Calculated properties

orthorhombic GaNiEr(100) surface (space group Pnma), outermost layer Er, subsurface Ga / r2SCAN / WF: 2.84 eV
orthorhombic AgPt2Ba2(101) surface (space group Immm), outermost layer Ag, subsurface Ba / r2SCAN / WF: 3.12 eV